DFT results

elementary step CHCHCCO* + * → CHCHC* + CO* on Ru(10-15) by rev-vdW-DF2 -> r‡(C–C), breaking bond 1.65 Å, magnitude of the imaginary frequency at the transition state in the rigid-slab approximation 198 cm-1, Bader charge on the adsorbate in the transition state (net) -1.13 e, zero-point energy correction to the forward activation energy -0.06 eV